According to r2SCAN, a neutral Ga-on-Y antisite in Y2Cu2Ga (C2/m) (35-atom cell) has an electronic DOS in a window of about ±0.4 eV centered on the Fermi energy of 0.630 states/eV per atom.
According to r2SCAN+rVV10+SOC, the point defect K_Sr in SrPt3P (C2/m) (substituted fraction x = 1/6) (remark: doubtful: the cells may differ in a second way, such as a distortion that only some of them made, so their differences needn't come from the stated change) has an electronic DOS in a window of about ±0.4 eV centered on the Fermi energy of 0.342 states/eV per atom.
According to PBEsol, CrPt12Pd3 (P4/mmm) has an electronic DOS in a window of about ±0.4 eV centered on the Fermi energy of 1.384 states/eV per atom, a degree of spin polarisation around EF of 13.44 %, a VRH shear modulus G of 82.10 GPa, a Young's modulus (Voigt–Reuss–Hill average) of 223.4 GPa, a c11 of 343.9 GPa and a c12 of 232.5 GPa.
According to LDA, a neutral O interstitial in YCuAl2 (C2/m) (36-atom cell) has an electronic DOS in a window of about ±0.4 eV centered on the Fermi energy of 0.482 states/eV per atom.